DFT results

LC-ωPBE-D3(BJ)/SMD//B3LYP-D4 run on the aqueous cleavage of the Si-Br bond of SiH3-Br by F⁻, 3 further explicit waters, etchant at 1 mol/L, associative path (remark: this method missed its lab check; the change with temperature is unreliable; rough, as its top isn't a saddle) finished: log10 k (Eyring, per bond, k in s⁻¹, 80 °C, 1 M etchant) = 7.2
HSE06 run on zeta-Nb2O5, carbon atom occupying a niobium lattice site (C_Nb), Δμi = 0 for all elements, relative to the elemental phases (remark: a hybrid suits this metal reservoir poorly; not checked against measurements) finished: formation energy with the Fermi level at midgap = 7.44 eV, energetically most favorable charge state, Fermi level halfway between VBM and CBM = -1 e, formation energy E_f of the defect with charge +3 for a Fermi level at the top of the valence band = 2.55 eV, formation energy E_f of the defect with charge -1 for a Fermi level at the top of the valence band = 9.53 eV
r²SCAN+rVV10 run on amorphous HfSiO4, reaction Hf-O + HCl → Hf-Cl + H-O of one molecule with one Hf-O bond, at one 1.99 Å bond picked for a low transition state, with the attacked Hf bonded to 5 O, and the leaving O to 1 Si and 1 Hf at an angle of 109° to the bond (remark: a learned potential made the glass; the attacked bond doesn't fully break) finished: ΔE_ZPE at the TS (vs. free gas + empty glass) = 0.00 eV
transition-state theory on ωB97M-V//r²SCAN+rVV10 run on OH-terminated amorphous SiO2 (4.1 OH nm⁻²), reaction O-H* + Hf(OtBu)4 → O-Hf(OtBu)3* + tBuOH (Hf(OtBu)4 = tetrakis(tert-butoxo)hafnium) at a full inhibitor layer of (dimethylamino)trimethylsilane (bound by SiMe3(NMe2) + H* → SiC3H9* + C2H7N; 2.8 per nm²), less one molecule per cell,, 10 Pa gas pressure, 1.45 nm² cell (remark: not checked against measurements; one patch of a glass that a learned potential made; the slab has a lower form; with estimated vibrations) finished: log10 of the site-normalised net rate (s⁻¹) at 150 °C, parallel reactions not considered = -0.3, log10 of the site-normalised net rate (s⁻¹) at 250 °C, parallel reactions not considered = -1.4, log10 of the site-normalised net rate (s⁻¹) at 350 °C, parallel reactions not considered = -2.2
r2SCAN run on rutile SnO2, niobium–nitrogen defect pair (Nb_Sn–N_O), charge 0, atom: N with 1 Nb at 1.86 Å and 2 Sn at 2.08 to 2.11 Å, part of the defect finished: QTAIM atomic charge of N in the ground state = -1.43 e
HISS + transition-state theory with a kT/h prefactor run on O-vacancy defect near the interface of an amorphous HfO2 film on amorphous InGa3Zn2O8, 2.0 Å into the amorphous HfO2 from interface 1, total charge +1, reaction: H in the O vacancy → the vacancy + H on a nearby anion (remark: one path at one site in one model; may include a change elsewhere in the stack; the products have a lower arrangement; not checked against measurements) finished: zero-point-corrected log10 of the reverse reaction rate in s⁻¹ at 125 °C = 10.9, zero-point-corrected log10 of the reverse reaction rate in s⁻¹ at 400 °C = 11.9
DD-PBE0 run on a-InGaZnO (In:Ga:Zn = 3:2:1) with one O atom replaced by N (remark: a learned potential made the glass; not checked against measurements, and a related check on crystals missed; a single hole may be bound too weakly) finished: standard deviation of the ε(+1/0) transition level across defect sites = 0.36 eV, standard deviation of the ε(0/-1) transition level across defect sites = 0.32 eV, site-to-site standard deviation of the charge transition level ε(+1/0) relative to the VBM = 0.35 eV, site-to-site standard deviation of the charge transition level ε(0/-1) relative to the VBM = 0.34 eV
optB88-vdW//rev-vdW-DF2 run on the reaction W(C6H6)2(g) + 2 SiH4(g) → WSi2(s) + 6 C2H2(g) + 4 H2(g) (remark: this method missed its lab check, putting depositions too far uphill) finished: reaction energy without zero-point or thermal corrections = 10.46 eV, reaction Gibbs energy at 200 °C with all gaseous species at partial pressures of 1 bar = 4.69 eV, reaction Gibbs energy at 300 °C with all gaseous species at partial pressures of 1 bar = 3.62 eV, reaction Gibbs energy at 400 °C with all gaseous species at partial pressures of 1 bar = 2.53 eV
PBEsol run on α-Al2O3(0001) (hydroxylated, bridging OH: 15.3 nm⁻²), band of the umbrella of CH3 bonded to Si (2 modes per cell) at the reacting site after the step O-H* + SiMe2(NMe2)2 → O-SiMe2(NMe2)* + HNMe2, 1.4 nm² per periodic cell (remark: such values missed their lab check in r2SCAN+rVV10; the product may have lower forms) finished: harmonic vibrational frequency (intensity-weighted average) = 1187 cm^-1
r²SCAN+rVV10 run on HCl* on bixbyite Y2O3(111) fluorinated with 3.1 bridging F per nm², non-dissociative adsorption, θ = 0.52 nm⁻² (remark: at best metastable, as a reacted form is lower in r2SCAN+rVV10) finished: E_def(surface) = 0.01 eV, adsorbate preparation energy = 0.00 eV, interaction energy between the distorted adsorbate and distorted surface = -0.42 eV, nonlocal dispersion contribution to the adsorption energy = -0.14 eV, change in zero-point energy upon adsorption = 0.04 eV, highest harmonic vibrational frequency of the adsorbate = 2885 cm^-1
r2SCAN run on Al [Fm-3m], pair of substitutional copper (replacing aluminum) and interstitial hydrogen atoms, 4.40 Å pair in a 108-site cell, 1 host atom common to both first shells, H–Al coordination number 4 finished: shortest hydrogen-aluminum distance = 1.84 angstrom
ωB97M-V//ωB97X-D3(BJ) run on gas-phase dissociation ZnCpEt⁺ (rearranged) → ZnCp⁺ + C2H5 (remark: not checked against measurements) finished: dissociation energy at 0 K = 2.16 eV
optB86b-vdW on r²SCAN geometries run on Os [P6_3/mmc], tungsten diffusing by the vacancy mechanism, Os-site substitutional–vacancy pair, vacancy also on the Os site (remark: the same calculation in r2SCAN missed its lab check on differences between solutes) finished: diffusion activation energy at the equilibrium vacancy concentration = 6.41 eV, Q at fixed vacancy concentration = 3.11 eV
ωB97M-V/SMD//B3LYP-D4 run on the aqueous cleavage of the Sn-O bond of Sn(OH)3-OSn(OH)3 (a cluster model of SnO2) by F⁻, 3 further explicit waters, etchant at 1 mol/L, a path on which the metal first binds the new group (remark: this method missed its lab check; another path, with a much lower barrier, may be taken instead; the metal has fewer neighbors than in many solids, so may react far more easily than its film; the metal may hold too few waters; ωB97M-V's barriers on metals are below measured ones; forms with a further bridge, which can be much lower, were left out) finished: gas-phase electronic contribution to the activation free energy at 25 °C = 0.8 kJ mol⁻¹, solvation part of ΔG_act (continuum model, T = 25 °C) = 35.3 kJ mol⁻¹, zero-point correction to the Gibbs free energy barrier at 25 °C = -0.4 kJ mol⁻¹, thermal contribution to the activation enthalpy (excluding zero-point energy) at 25 °C = 0.0 kJ mol⁻¹, activation entropy term −TΔS‡ at 25 °C = 0.1 kJ mol⁻¹
DD-PBE0 on HSE06 geometries run on monoclinic ZrO2 [P21/c], vacancy of O next to a vacancy of O, charge +1, spin 1/2, on the O site with 4 Zr at a mean 2.21 Å and the O site with 3 Zr at a mean 2.09 Å, about C1 symmetry, nucleus: Zr with 7 O at 2.05 to 2.28 Å, 6.3 Å from the atom with the most spin finished: net spin within the atom's Voronoi cell = 0.003 electrons
r2SCAN run on 4H-SiC [P63mc], P on Si's site next to interstitial O, 4H polytype, charge +1, C1 symmetry, local vibrational mode: the highest of 3 found about its light atoms, an asymmetric C-O-Si stretch (remark: the defect has a further local mode, which wasn't calculated) finished: harmonic ¹⁶O → ¹⁸O isotope shift for the defect O atom = -42.1 cm^-1, change in harmonic vibrational frequency when carbon-13 replaces one carbon-12 atom 1.40 Å from the defect's oxygen = -16.9 cm^-1
LAK on r²SCAN geometries run on amorphous In-Ga-Zn oxide (In:Ga:Zn = 3:1:1), In atom (neighbours O at 2.06, 2.07, 2.13, 2.14 and 2.24 Å; nearest metal In at 3.18 Å; 4.23 Å from the defect) at an O vacancy (charge +1; the missing O was bonded to 2 In and 1 Zn; nearest metals In at 1.5 Å, In at 2.5 Å, Zn at 2.7 Å, Ga at 3.2 Å and In at 3.5 Å) (remark: not checked against measurements; a learned potential made the glass; the isotropic part lacks core polarization; this form is never the stable one in HSE06) finished: a_iso(¹¹⁵In) = 20.9 MHz, principal ¹¹⁵In hyperfine coupling constant of least magnitude = 20.5 MHz, second-strongest principal hyperfine coupling to the indium-115 nucleus = 20.6 MHz, largest-magnitude eigenvalue of the In-115 hyperfine matrix = 21.7 MHz
PBEsol run on diffusion of the Ni self-interstitial along the (011) twin boundary in MnP-type NiSi (remark: not checked against measurements) finished: segregation energy referenced to the identical defect in bulk NiSi (negative values favor segregation) = -0.16 eV
B3LYP-D4/C-PCM with no outer waters run on aqueous [Al(H2NSO3)(H2O)5]²⁺, octahedral, singlet, ligand bound by 1 sulfuryl O; ligand, in any protonation state: sulfamate finished: bond length from Al to the ligand's sulfuryl O = 1.878 Å, shortest Al–OH2 bond length = 1.906 angstrom, greatest aluminum–oxygen bond length to an aqua ligand = 1.918 angstrom
ωB97M-V//ωB97X-D3(BJ) run on process CH2FCN(g) + e⁻ → CH2FC⁺(g, rearranged) + N(g) + 2e⁻, parent molecule: fluoroacetonitrile finished: thermochemical onset at 0 K = 15.42 eV
LC-ωPBE-D3(BJ)/SMD//B3LYP-D4 run on oxidation of the Ge–Si bond in the SiGe cluster model Ge(SiH3)(OH)2-SiH3 by HO2⁻ in water, explicit solvation by 2 extra waters, 1 molar etchant, oxidation in more than one elementary step (remark: this method missed its lab check) finished: reactant-complex free energy at 25 °C, referenced to the free reactants = 23.6 kJ mol⁻¹, Gibbs free energy change at 25 °C from the separated reactants to transition state 1 (Ge-O bond-forming step) = 28.6 kJ mol⁻¹, relative free energy ΔG of the adduct IM1 at 25 °C (separated reactants taken as zero) = 26.2 kJ mol⁻¹, Gibbs energy of the second transition state relative to the separated reactants (Si-O forms and Ge-O breaks, 25 °C) = 41.8 kJ/mol, Gibbs energy of the second intermediate relative to the separated reactants (with the bond whole, 25 °C) = 19.5 kJ/mol, relative Gibbs energy of TS3 (Ge-Si scission, 25 °C, separated reactants = 0) = 51.3 kJ mol⁻¹
r²SCAN+rVV10//rev-vdW-DF2 run on solid Hf(C7H15N2O)4 (C7H15N2O has SMILES CCN(C)C([O-])=NC(C)C), molecular crystal in the P21/c structure, primitive cell of 4 formula units (remark: the same calculation in rev-vdW-DF2 missed its lab check on differences between like compounds) finished: ΔE_sub (static, no vibrations) = 194.4 kJ mol⁻¹, sublimation enthalpy at 298 K from the static energy with a −2RT correction = 189.5 kJ mol⁻¹
ωB97X-D3(BJ) run on intermediate in the gas-phase ligand-exchange reaction ZrF4 + Al(CH3)2Cl → ZrClF3 + Al(CH3)2F, spin multiplicity 1, containing both the breaking and the forming bonds finished: Zr–F separation for the bond that undergoes scission in the reaction = 2.15 angstrom, Mayer bond index of the Zr-F bond that the reaction cleaves = 0.37, Al–Cl separation for the bond that undergoes scission in the reaction = 2.34 angstrom, Mayer bond index of the Al-Cl bond that the reaction cleaves = 0.52, separation of the zirconium and chlorine atoms between which the reaction forms a bond = 2.53 angstrom, MBO of the Zr–Cl bond that forms in the reaction = 0.61
r2SCAN run on GaN, silicon–iron defect pair (Si_Ga–Fe_Ga), charge +1, C1 symmetry, local vibrational mode: the 7th highest of 7, in a phonon gap (remark: its lab check passed, but had no case like this) finished: harmonic frequency = 393 cm^-1, harmonic frequency with the defect's ²⁸Si replaced by ³⁰Si = 387 cm^-1
ωB97M-V/SMD//B3LYP-D4 run on Si(NHSiH3)F2-NHSiH3 + HF reaction in water (Si–N bond breaking, silicon nitride cluster model), 3 extra explicit H2O, [etchant] = 1 M, associative pathway (remark: this method missed its lab check; ωB97M-V's Si-N barriers are far below those from measured etch rates) finished: Gibbs free energy of activation ΔG‡ at 25 °C for the greatest climb from the reactants or any previously reached minimum = 40.1 kJ mol⁻¹, log10 k (Eyring, per bond, k in s⁻¹, 25 °C, 1 M etchant) = 5.8, log10 of the dilute-limit bimolecular TST rate constant per bond in M⁻¹ s⁻¹ at 25 °C = 5.8
r2SCAN run on amorphous InGaZnO4 of low density (5.24 g/cm³), O atom (bonded to 1 In, 1 Ga and 1 Zn; 3.24 Å from the defect) at interstitial H (charge -1; as a hydroxyl; nearest metals Zn at 2.6 Å, In at 2.7 Å, In at 2.7 Å, Ga at 3.0 Å and Ga at 3.3 Å) (remark: not checked against measurements; a learned potential made the glass; metals trap two of the electrons, and in HSE06 such forms are almost never as stable as charge +1; includes a lasting rearrangement of the glass; without the cell's charged background, about 0.2 eV higher per unit of positive charge; with the core hole its sign may differ) finished: initial-state oxygen 1s core-electron binding energy minus its mean value in the film without defects = 0.20 eV, initial-state oxygen 1s core-electron binding energy minus that of the same atom without the defect = 0.25 eV
PBEsol run on Pd2Al3 [P-3m1], chlorine interstitial defect (Cl_i) (remark: not checked against measurements; a host atom left its site as it relaxed) finished: formation energy above that of the most favorable Cl site, at the Pd-rich extreme where the formation energy of a native defect falls to zero = 0.00 eV, formation energy above that of the most favorable Cl site, at the Al-rich extreme where the formation energy of a native defect falls to zero = 0.81 eV, formation energy relative to the most stable Cl site, at the midpoint of the chemical potential range = 0.35 eV
ωB97M-V//r²SCAN+rVV10 run on SiMe3Cl adsorbed on bare AlN(10-10), coverage 1.08 per nm², reacted: split into SiC3H9 (on Al and N) and Cl (on Al), 1 Si-Cl bond opened (remark: not checked against measurements; other products may be lower) finished: E_ads for reactive adsorption from the gas phase (negative if exothermic) = -3.09 eV
ωB97M-V//r²SCAN+rVV10 run on ZrO2(-111) (monoclinic, fluorinated surface, 18.0 F/nm²), reaction Zr(acac)2* + F* + Hacac(g) → Zr(acac)3* + HF(g) at a top Zr atom (originally bonded to already come out onto the surface, 6.4 Å from its site, and has 6 F), rebuilt surface structure, A_cell = 1.33 nm² (remark: not checked against measurements; crowded by its periodic images; includes a rearrangement of the surface; the surface has many rebuilt forms, and lower ones may exist; the surface is metastable, as it has a lower form) finished: ligand uptake energy (negative = exothermic) = -0.13 eV
r2SCAN run on wurtzite BeO [P6_3mc], hydrogen atom occupying an oxygen lattice site (H_O), q = +1 finished: H displacement from the ideal lattice site = 0.03 angstrom
r²SCAN+rVV10 run on FSG (SiOF) with 7 at.% F (modeled as Si36F8O68), one NH3 molecule, static geometry at the minimum-energy site of one simulation cell, centre 2.32 Å from the closest atom of the guest-free glass, closest contact H···F = 2.00 Å (remark: the glass is a bond-switching model) finished: rigid-host harmonic frequency ω of guest mode 7 (in descending order of frequency) = 810 cm^-1, rigid-host harmonic frequency ω of guest mode 8 (in descending order of frequency) = 780 cm^-1, rigid-host harmonic frequency ω of guest mode 9 (in descending order of frequency) = 390 cm^-1, rigid-host harmonic frequency ω of guest mode 10 (in descending order of frequency) = 270 cm^-1, rigid-host harmonic frequency ω of guest mode 11 (in descending order of frequency) = 220 cm^-1, rigid-host harmonic frequency ω of guest mode 12 (in descending order of frequency) = 200 cm^-1
transition-state theory on HSE06-D3(BJ)//r²SCAN+rVV10 run on Cu2O(100) with bridging OH at an areal density of 5.6/nm², standing in for copper's native oxide, reaction Mo(MeCp)(CO)2(NO) → Mo(CO)2(NO)* + MeCp* (Mo(MeCp)(CO)2(NO) = dicarbonyl(methylcyclopentadienyl)(nitrosyl)molybdenum), 10 Pa gas pressure, 1.43 nm² cell (remark: r2SCAN+rVV10 missed its lab check on sticking probabilities; with estimated vibrations) finished: decadic logarithm of the rate coefficient in s⁻¹ for reaction out of the adsorbed state at 250 °C = -5.1